Computed values

formula, system, method, remark, initial-state Ga 2p binding-energy shift with respect to the pristine crystal [eV]
AsGa, "complex of a vacant arsenic site and gallium on the arsenic site, charge +1, atom: Ga with 3 Ga at 2.42 to 2.48 Å, part of the defect", r2SCAN ΔSCF, "such values missed their lab check, which had only other elements; one k-point can split like atoms by about 0.3 eV", -0.20